Simulation summary

crystal & symmetry & case & functional & maximum phonon frequency at Γ (simulation cell) [1/cm] & energy relative to the unstrained structure [meV atom⁻¹] & mean in-plane stress σ$_∥$ (positive = tensile) [GPa] \\
\hline
CrHfAs$_2$ & P$\bar{3}$m1, #164 & (0001) biaxial strain, ε = -2% & PET-OMat-S (machine-learned potential) & 238.3 & 6.166 & -2.344 \\